First-principles data

Formula & Case & Functional & Remark & Result \\
\hline
amorphous InGaZnO4 quenched at 270 K/ps & Ga atom (bonded to 4 O; 3.08 Å from the defect) (the lower in coupling of 2 such) at an O vacancy holding two H (charge 0; as two H on metals; the missing O was bonded to 2 In and 2 Ga; nearest metals Ga at 1.8 Å, In at 2.1 Å, Ga at 2.4 Å, In at 2.5 Å and In at 3.6 Å) & HSE06 on r2SCAN geometries & such values missed their lab check; a learned potential made the glass & quadrupole coupling C_Q of ⁷¹Ga 15.1 MHz \\
amorphous In-Ga-Zn oxide (In:Ga:Zn = 2:2:1) & Ga atom (bonded to 4 O at 1.78 to 1.88 Å), defect-free, quenched sample 5 & DFT (r2SCAN) & such values missed their lab check; a learned potential made the glass & quadrupole coupling C_Q of ⁷¹Ga 25.1 MHz; field-gradient asymmetry η 0.28 \\
amorphous multicomponent oxide with In, Ga and Zn cations in a mole ratio of 1:3:2 & Ga atom (bonded to 4 O; 3.67 Å from the defect) at an O vacancy holding one H (charge +1; as H on metal; the missing O was bonded to 2 In, 1 Ga and 1 Zn; nearest metals In at 2.1 Å, In at 2.2 Å, Ga at 2.2 Å, Zn at 2.6 Å and Zn at 3.6 Å) & DFT (r2SCAN) & such values missed their lab check; a learned potential made the glass & quadrupole coupling C_Q of ⁷¹Ga 10.9 MHz; field-gradient asymmetry η 0.77 \\
amorphous Ga2O3 & Ga atom (bonded to 5 O at 1.88 to 2.02 Å), defect-free, quenched sample 4 & HSE06 on r2SCAN geometries & such values missed their lab check; a learned potential made the glass & quadrupole coupling C_Q of ⁷¹Ga -11.5 MHz \\
In-Ga-O in the amorphous phase (In:Ga at. ratio 1:5) & Ga atom (neighbours O at 1.88, 1.88, 1.93 and 1.97 Å; H at 1.69 Å; nearest metal Ga at 2.79 Å; 1.69 Å from the defect) at interstitial H (charge -1; as H on metal; nearest metals Ga at 1.7 Å, Ga at 1.8 Å, Ga at 2.3 Å, Ga at 2.8 Å and In at 3.3 Å) & HSE06 on r2SCAN geometries & such values missed their lab check; a learned potential made the glass; usually not the lowest form at this charge & quadrupole coupling C_Q of ⁷¹Ga 17.1 MHz; field-gradient asymmetry η 0.30 \\
amorphous multicomponent oxide with In, Ga and Zn cations in a mole ratio of 2:1:1 & Ga atom (bonded to 5 O; 2.42 Å from the defect) at an O vacancy (charge +2; the missing O was bonded to 2 In, 1 Ga and 1 Zn; nearest metals In at 2.1 Å, Zn at 2.4 Å, Ga at 2.4 Å, In at 2.7 Å and In at 3.5 Å) & LAK on r2SCAN geometries & such values missed their lab check; a learned potential made the glass; the structure isn't a minimum in HSE06 & quadrupole coupling C_Q of ⁷¹Ga -20.1 MHz \\
In-Ga-O in the amorphous phase (In:Ga at. ratio 2:1) & Ga atom (bonded to 4 O at 1.81 to 1.88 Å) (the lower in coupling of 2 such), pristine, quenched model 2 & DFT (r2SCAN) & such values missed their lab check; a learned potential made the glass & quadrupole coupling C_Q of ⁷¹Ga 13.9 MHz; field-gradient asymmetry η 0.60 \\
amorphous multicomponent oxide with In, Ga and Zn cations in a mole ratio of 1:1:2 & Ga atom (bonded to 5 O at 1.89 to 2.02 Å), pristine, quenched model 4 & DFT (r2SCAN) & such values missed their lab check; a learned potential made the glass & quadrupole coupling C_Q of ⁷¹Ga -23.6 MHz; field-gradient asymmetry η 0.80 \\